DFT (LDA) predicts that a sheet of MgSn2O3 (+1% uniaxial strain along a shortest lattice vector) has a calculated smallest direct gap of 2.301 eV.

DFT (r2SCAN) gives an atomically thin sheet of GeBiSbSe4 a calculated smallest direct gap of 0.540 eV.

PBE+D4 predicts that an atomically thin sheet of diantimony tritelluride (Sb2Te3) (in-plane strain: +1%, biaxial) has a calculated smallest direct gap of 0.856 eV.

HSE03 gives an atomically thin sheet of PtZrTiS6 (in the HfZrTiS6 lattice) a calculated smallest direct gap of 1.920 eV.

r2SCAN+rVV10 gives tin(II) oxide (SnO) in No. 36 (at p = 6 GPa) a calculated smallest direct gap of 1.635 eV. In experiments on SnO (P4/nmm) at ambient pressure, the smallest direct gap is 2.5 eV.

DFT-PBEsol gives Sc2AlBiO6 in No. 146 (+2% (0001) biaxial strain) a calculated smallest direct gap of 2.521 eV.

HSE06@PBE predicts that GeSiO4 in No. 4 (at p = 12 GPa) has a calculated smallest direct gap of 5.986 eV.

WC predicts that HfZr2TiO8 in Pmm2 has a calculated smallest direct gap of 2.372 eV.